DFT results

Calculations on a film of hexagonal Na3P(0001) on rhombohedral ZnTiO3(0001) with r2SCAN+rVV10 with HSE06 band edges yield a valence band discontinuity ΔEv (positive if higher in Na3P) of 2.26 eV and a conduction band discontinuity ΔEc (positive if higher in Na3P) of -1.35 eV.
Calculations on tetragonal Ba3SiO5(001) covered by tetragonal AgTaF6(001) with r2SCAN+rVV10 yield a work per unit area to separate the interface into two free surfaces of 1.44 J/m^2, a minimum interfacial distance of 2.16 angstrom and a potential step due to the interface dipole of 2.12 eV.
With r2SCAN+rVV10, we obtain for hexagonal Sc2O2S(0001) covered by rhombohedral PdCoO2(0001), coincidence cell 2 (remark: this method failed a lab check: work of separation) a work per unit area to separate the interface into two free surfaces of 2.04 J/m^2.
Calculations on Fm-3m TiC(100) on P-4m2 InGaSb2(112) [zincblende (110)] with r2SCAN+rVV10 yield a minimum interfacial distance of 2.12 angstrom and a potential step due to the interface dipole of 0.386 eV.
With r2SCAN+rVV10 with HSE06 band edges, we obtain for a film of triclinic Ca2V2O7(101) on monoclinic Nb2O5(111) a valence band discontinuity ΔEv (positive if higher in Ca2V2O7) of -0.172 eV and a conduction band discontinuity ΔEc (positive if higher in Ca2V2O7) of 0.232 eV.
Calculations on R32 Ni3S2(10-11) on R3m MoS2(0001) with r2SCAN+rVV10 yield a minimum interfacial distance of 2.42 angstrom and a potential step due to the interface dipole of -0.141 eV.
Calculations on Cmcm Pd3Te2(110) on I4/mmm Cs2HgO2(101) with r2SCAN+rVV10 yield a minimum interfacial distance of 2.20 angstrom and a potential step due to the interface dipole of 2.75 eV.
With DFT-r2SCAN, we obtain for Mg2AsN3 [Cmc21] a net magnetization of 0.00 Bohr magnetons per atom.
Calculations on ZrSi2 on InP(110) with DFT-r2SCAN yield an interfacial energy σ of 0.704 J/m^2.
With r2SCAN+rVV10, we obtain for orthorhombic Cs2S3(110) covered by rhombohedral Bi2Te3(0001) a work per unit area to separate the interface into two free surfaces of 0.212 J/m^2, a minimum interfacial distance of 3.49 angstrom and a potential step due to the interface dipole of 1.45 eV.
With r2SCAN+rVV10, we obtain for tetragonal ZnGeAs2(110) covered by hexagonal TaB2(0001) a minimum interfacial distance of 2.49 angstrom and a potential step due to the interface dipole of 0.426 eV.
Calculations on Fm-3m Ag(100) on P212121 BaGeO3(001) with r2SCAN+rVV10 with HSE06 band edges (remark: this method failed a lab check: a barrier's change between two metals on one substrate) yield an electron barrier height of 1.57 eV and a hole barrier height of 3.94 eV.
With r2SCAN+rVV10, we obtain for trigonal CaZn2P2(0001) covered by hexagonal NbB2(0001) a minimum interfacial distance of 2.57 angstrom and a potential step due to the interface dipole of 0.732 eV.
With r2SCAN+rVV10 with HSE06 band edges, we obtain for Pnma GeS(100) on F-43m BeTe(110) a valence band discontinuity ΔEv (positive if higher in GeS) of 0.411 eV and a conduction band discontinuity ΔEc (positive if higher in GeS) of -0.284 eV.
Calculations on BiNbO4 [Pnna] with DFT-r2SCAN yield a net magnetization of 0.00 Bohr magnetons per atom.
Calculations on Im-3m Nb(111) on C2/m TiO(001) with r2SCAN+rVV10 yield a work per unit area to separate the interface into two free surfaces of 2.88 J/m^2, a minimum interfacial distance of 2.14 angstrom and a V_CPD of 1.02 eV.